First-principles data

compound & case & theory & remark & result \\
\hline
reaction MoCp(CO)2(NO)* → Mo(CO)2(NO)* + (Cp)* on Mo(110) precovered with 1.7 (Cp) per nm² & 1.75 nm² of surface per periodic cell & harmonic transition-state theory on RPBE//rev-vdW-DF2 & an adsorbed state may be short-lived; it may split as it lands; the barrier may be too high, as the path starts above the reactants' lowest state; may be too fast, as any rise to the separated fragments isn't counted & log10 k_fwd (s⁻¹) at 200 °C -20.2; log10 k_fwd (s⁻¹) at 300 °C -14.4; log10 k_fwd (s⁻¹) at 400 °C -10.2 \\
decomposition of adsorbed Ru(C2H5)(CO) to adsorbed Ru(C2H5) and adsorbed CO on the Ru(10-15) surface & - & harmonic transition-state theory on RPBE//rev-vdW-DF2 & - & log10 k_fwd (s⁻¹) at 200 °C 11.8; log10 k_fwd (s⁻¹) at 300 °C 12.0; log10 k_fwd (s⁻¹) at 400 °C 12.1; log10 of the reverse reaction rate per site in s⁻¹ at unit coverages and 300 °C 13.1 \\
the reaction NH3* → NH2* + H* on Rh(111) precovered with 7.0 Cl per nm² & 1.01 nm² cell & harmonic transition-state theory on optB88-vdW//rev-vdW-DF2 & the same calculation in rev-vdW-DF2 missed its lab check on clean surfaces' barriers & log10 k_fwd (s⁻¹) at 200 °C -6.2; log10 k_fwd (s⁻¹) at 300 °C -2.9; log10 k_fwd (s⁻¹) at 400 °C -0.5; log10 of the reverse reaction rate per site in s⁻¹ at unit coverages and 300 °C 5.7; log10 of the unblocked reaction probability per gas-surface encounter at 300 °C (no blocking by the layer) -9.8 \\
cyclo[CH(O)CHCH2CHCHCH]* + O* → cyclo[CH(O)CHCHCHCHCH]* + OH* on Ir(111) & - & harmonic transition-state theory on RPBE//rev-vdW-DF2 & - & lg(kf/s⁻¹) at 200 °C, site-normalised, unit coverages -2.2; lg(kf/s⁻¹) at 300 °C, site-normalised, unit coverages 0.5; lg(kf/s⁻¹) at 400 °C, site-normalised, unit coverages 2.5; log10 of the reverse reaction rate per site in s⁻¹ at unit coverages and 300 °C 0.2 \\
elementary step CH3CH2CH2C* → CH3CH2CHC* + H* at the Co/Si-terminated (100) surface of CoSi & - & harmonic transition-state theory on rev-vdW-DF2 & this method missed its lab check on barriers & log10 k_fwd (s⁻¹) at 200 °C 7.1; log10 k_fwd (s⁻¹) at 300 °C 8.2; log10 k_fwd (s⁻¹) at 400 °C 9.1; log10 of the reverse reaction rate per site in s⁻¹ at unit coverages and 300 °C 10.0 \\
reaction Ti(N(CH3)2)Cl* → Ti(N(CH3)2)* + Cl* on Si-terminated C49-TiSi2(021) (axes a < c < b) & - & harmonic transition-state theory on optB88-vdW//rev-vdW-DF2 & the same calculation in rev-vdW-DF2 missed its lab check on barriers & log10 k_fwd (s⁻¹) at 200 °C 5.4; log10 k_fwd (s⁻¹) at 300 °C 6.8; log10 k_fwd (s⁻¹) at 400 °C 7.8; log10 of the reverse reaction rate per site in s⁻¹ at unit coverages and 300 °C 7.7 \\
cyclo[CH(SiH3)CHCHCHCH]* dissociation to (Cp)* and SiH3* over the Si-terminated hexagonal MoSi2(10-11) surface & - & harmonic transition-state theory on optB88-vdW//rev-vdW-DF2 & the same calculation in rev-vdW-DF2 missed its lab check on barriers; the surface itself rearranges & log10 k_fwd (s⁻¹) at 200 °C -2.8; log10 k_fwd (s⁻¹) at 300 °C -0.1; log10 k_fwd (s⁻¹) at 400 °C 1.8; log10 of the reverse reaction rate per site in s⁻¹ at unit coverages and 300 °C -1.8; base-10 logarithm of the reactive sticking coefficient at 300 °C -7.9 \\
CH3CHCH3_ad → CH3CHCH2_ad + H_ad on Al-terminated γ-TiAl (110) & - & harmonic transition-state theory on r2SCAN+rVV10//rev-vdW-DF2 & the same calculation in rev-vdW-DF2 missed its lab check on barriers; the slab's lower magnetic state isn't used & log10 k_fwd (s⁻¹) at 200 °C 3.8; log10 k_fwd (s⁻¹) at 300 °C 5.3; log10 k_fwd (s⁻¹) at 400 °C 6.5; log10 of the reverse reaction rate per site in s⁻¹ at unit coverages and 300 °C 3.4 \\